Calculated properties

[rev-vdW-DF2] elementary step CO2* + * → CO* + O* on Mo(110) (remark: not checked against measurements): reaction energy for separately adsorbed reactants and products = -1.47 eV
[RPBE//rev-vdW-DF2] reaction RuO(PhEt)* → RuO* + PhEt* on Ru(0001), PhEt: ethylbenzene (remark: this method puts whole depositions too far uphill): reaction energy for separately adsorbed reactants and products = 0.01 eV